* triclinic LiLu$_{15}$Ti$_7$WO$_{40}$ in P1: r2SCANh calculated density 7.06 g/cm3
* rhombohedral Sn$_2$AsTe (0001) in R$\bar{3}$m: r2SCAN+rVV10 surface energy 0.29 J/m2
* tetragonal Ba$_3$Fe$_2$TiO$_8$ in P4/mmm: r2SCAN+U computed E$_g$^dir 1.76 eV
* orthorhombic PbSe in Cmcm: vdW-DF-cx magnetization M 0.00 Bohr magnetons per atom
* monoclinic Tl$_6$HgMoP$_8$O$_{16}$F$_{16}$ in C2/m: r2SCAN+rVV10 K$_0$ 20 GPa
* RaCdSiTe4 in Ama2: HSE06 computed band gap 1.68 eV
* tetragonal Rh$_2$TiSn in I4/mmm: r2SCAN K$_0$ 203 GPa
* monoclinic SnWO$_4$ in C2/c: HSE06 computed E$_g$^dir 3.81 eV, computed band gap with SOC 3.73 eV, calculated density 6.56 g/cm3, energy above the convex hull of competing phases 64 meV per atom; vs expt.: SnWO4 (β (cubic), P213): band gap 2.7 eV (direct, approximate); SnWO4 (β, P213): optical gap 2.91 eV (powder, microcubes)
* orthorhombic Mg$_3$BeS$_4$ in Pmn2$_1$: HSE06 computed band gap 4.75 eV
* monoclinic Ag$_2$ZnGeSe$_2$S$_2$ in C2: r2SCAN computed E$_g$^dir 1.09 eV
* tetragonal InO in I4/mmm: r2SCAN shear modulus 27 GPa, Young's modulus (Y) 75 GPa
* monoclinic SbAsSeS$_2$ in P2$_1$: r2SCAN+D4 V/N 26.0 A^3/atom
* inverse Heusler Fe$_2$CoSi in F$\bar{4}$3m, dilute Cu impurity: r2SCAN solution energy of Cu 0.17 eV, Cu dissolution enthalpy under solute-saturated conditions 0.17 eV, Cu solute misfit volume ΔV 3.8 Å^3, enthalpy of solution at saturation relative to that from the pure element 0.00 eV
* RuOs3P8 in P2/m, (010) surface: r2SCAN surface energy 1.93 J/m2
* trigonal La$_2$O$_2$Se (01$\bar{1}$1) in P$\bar{3}$m1: r2SCAN surface energy 0.56 J/m2
* tetragonal KSr$_3$Ir$_2$Ta$_2$O$_{12}$ in P4$_2$/n: PBEsol calculated density 8.31 g/cm3, energy above the convex hull of competing phases 15 meV per atom, D(E$_F$) 0.42 per eV per atom
* rhombohedral Fe$_9$Sn$_7$ in R$\bar{3}$m: r2SCAN magnetization M 1.39 Bohr magnetons per atom
* wurtzite ZnS in P6$_3$mc, interstitial H atom (H$_{\mathrm{i}}$): the study of a defect (r2SCAN, against HSE06's band edges) defect formation energy (DFE) with E$_F$ at the center of the band gap, under defect-favoring growth conditions 2.12 eV
* Ti2TaGa2C2 in P-3m1: r2SCAN V/N 13.8 A^3/atom
* tetragonal RbScTe$_2$ in I4/mcm: r2SCAN+rVV10 calculated density 4.34 g/cm3, energy above the convex hull of competing phases 135 meV per atom, cohesive energy per atom 3.83 eV per atom
* rhombohedral SnSiO$_3$ in R$\bar{3}$: evGW0 from r2SCAN smallest direct gap from eigenvalue self-consistent GW0 5.39 eV
* cubic WAl$_{12}$ in Im$\bar{3}$: PBEsol calculated density 3.94 g/cm3, energy above the convex hull of competing phases 3 meV per atom, D(E$_F$) 0.28 per eV per atom; vs expt.: density 3.869 g/cm³ (X-ray)
* tetragonal Mg$_4$CdTe$_5$ in I4/m: HSE06+D3 V/N 25.0 A^3/atom
* rhombohedral Ti$_4$Ta$_2$PtAu$_3$C$_4$ in R$\bar{3}$m: r2SCAN V/N 13.6 A^3/atom
* CuIr4B3(101) surface in I4/mcm, tetragonal: PBEsol surface energy 1.45 J/m2
* monoclinic Al$_3$NbO$_4$(PO$_4$)$_2$ in C2: r2SCAN magnetization M 0.00 Bohr magnetons per atom
* Zn3AsTe2 in Cmc21, (310) surface: r2SCAN surface energy 0.30 J/m2
* orthorhombic HfCoAs (101) in Pnma, nonmagnetic calculation: r2SCAN surface energy 1.83 J/m2
* KSbO3-type KBiO$_3$: BEEF-vdW E$_f$ -1.17 eV per atom
* tetragonal Sc$_{18}$Co$_8$Ga$_4$GeSi in P4/mmm: r2SCAN (remark: the magnetic order is undecided) magnetization M 0.29 Bohr magnetons per atom
* 2H-NbS$_2$: optB86b-vdW E$_f$ -1.14 eV per atom; vs expt.: NbS2 (phase not stated): formation enthalpy -356 kJ/mol (298.15 K)
* HfGe in Cmcm, (010) surface, slab: large: the study of adsorption in HSE06+D4 (starting from r2SCAN's structures) HSE06+D4 adsorption energy of hydrogen 0.27 eV